InSi18As6 (P1) was studied in DFT-r2SCAN, where its calculated density equals 3.35 g cm⁻³, its energy above the convex hull of competing phases equals 70 meV per atom, its cohesive energy of the solid equals 4.16 eV per atom and its density of states at the Fermi energy equals 0.21 per eV per atom.

The (11-20) face of cadmium tantalum niobium oxide Cd4TaNb3O14 (R-3m) was studied in DFT-r2SCAN, where its γ_surf equals 1.9 J m⁻².

Within r2SCAN+D4, H2TeO4 (P21/c) is found to have an atomic volume of 9 Å^3/atom.

Within DFT-r2SCAN, C40 NbSi2 (P6_222) (slab: large) (remark: −0.14 eV and −0.15 eV on other faces) is found to have an Ead of H using r²SCAN of -0.38 eV.

Within r2SCAN+rVV10, the (02-21) face of Zr6SiBr12 (R-3) (remark: perhaps lowered by a distortion) is found to have a γ_surf of 0.3 J m⁻².

Within r2SCAN+rVV10, AlIn2LiSb2Te2 (P-42_1m) is found to have a calculated density of 4.93 g cm⁻³, an energy above the convex hull of competing phases of 25 meV per atom and a cohesive energy of the solid of 3.15 eV per atom.

the scandium titanium nickel silicide ScTiNiSi2 (C2/m) was studied in DFT-r2SCAN, where its shear modulus μ equals 83 GPa and its modulus of elasticity equals 210 GPa.

α-NbO2 (I41/a) was studied in DFT-r2SCAN, where its r2SCAN electronic dielectric constant equals 9.74. In the lab, it shows an electronic permittivity of 7.2 (low-temperature phase (distorted rutile), in the basal plane, 298 K, IR reflectance oscillator fit).

Within DD-r2SCANH with spin-orbit coupling, Lu2SiO8S (I-4m2) is found to have a lowest direct band-to-band transition energy minus band gap in DD-r2SCANH of 0.00 eV.

Within r2SCAN, with the LDA for the positron, unrelaxed, antiperovskite Mg3AsN (Pm-3m) (vacancy: N) is found to have a nitrogen vacancy positron lifetime of 170 ps.

The (0 1 0) face of HfNb8WC8H2 (Cm) was studied in DFT-r2SCAN, where its γ_surf equals 1.7 J m⁻².

Within DFT-r2SCAN, NaCa6GdF16 (Cm) (remark: the magnetic order is undecided) is found to have a maximum local moment m_max of 6.70 μ_B.

The (0 0 1) face of HfGeTe (P4/nmm) was studied in DFT-PBEsol, where its γ_surf equals 0.3 J m⁻².

Within r2SCAN+rVV10, MoNbTe3I (Pmmn) is found to have an exfoliation energy of 22.8 meV Å⁻², a monolayer ionization potential of 4.76 eV, a 2D magnetization M2D of a freestanding layer of 0 μB per nm², a calculated ΔE (lowest direct gap − fundamental gap, free-standing 1L) of 0.00 eV and a calculated Eg(monolayer) − Eg(bulk) of 0.36 eV.

the actinium aluminum phosphide AcAlP2 (Pnma) was studied in DFT-r2SCAN, where its formation energy equals -1.2 eV per atom.

Within DFT (LDA), the (1 0 0) face of Ir-Be-Ga-Al compound Ir6BeGa4Al (P4mm) is found to have a γ_surf of 1.9 J m⁻².

the zirconium nickel indium antimonide Zr3Ni3InSb2 (Imm2) was studied in DFT (LDA), where its formation energy equals -0.7 eV per atom.

Within DFT-r2SCAN, the Zr-Co-Ga-Al compound ZrCo2GaAl4 (I4/mmm) (remark: the magnetic order is undecided) is found to have a magnetization M of 0.1 μB/atom.

Within r2SCAN+D4, the (0001) surface of ErCl2 (P63/mmc) (remark: 4f levels left out) is found to have an ionisation energy of 4.5 eV.

Within DFT-r2SCAN, the (110) surface of MgBeP4O12 (C2221) is found to have a γ_surf of 0.8 J m⁻².

Within DFT-HSE06, the titanium tin oxide Ti3SnO8 (Immm) is found to have a calculated VBM–CBM gap of 3.4 eV.

Within DFT-HSE06, U2B2O8(SeO3) (P-1) is found to have a calculated smallest valence-to-conduction band separation at the same k-point of 3.62 eV and a calculated band gap including spin-orbit coupling of 3.25 eV.

Within G0W0@r2SCAN (with r2SCAN's spin-orbit coupling added), Hg3Zn3Se4S2 (I-42d) is found to have a calculated lowest direct energy gap at the G0W0 level including spin–orbit interaction of 1.20 eV and a calculated energy difference between the lowest direct and fundamental quasiparticle gaps (G₀W₀ including spin–orbit coupling) of 0.00 eV.

The (1 0 1) face of niobium oxide Nb6O (C2/m) was studied in DFT-PBEsol, where its γ_surf equals 2.6 J m⁻².